Computed values

## SiC (F4̄3m, no. 216), boron interstitial at the Si-core 90-degree Shockley partial, Burgers vector 1/6⟨112⟩, line along ⟨110⟩, glide plane (111), core structure: glide set, with the double-period reconstruction, one defect per 12.3 Å of line
DFT (r2SCAN) results
remark: not checked against measurements
ε(+1/0) − E_VBM,bulk at the core: 1.47 eV
ε(0/-1) − E_VBM,bulk at the core: 1.58 eV
+3/+2 charge-state transition energy in the bulk crystal, away from the dislocation, referenced to the bulk valence band edge: 0.91 eV
+2/+1 charge-state transition energy in the bulk crystal, away from the dislocation, referenced to the bulk valence band edge: 1.19 eV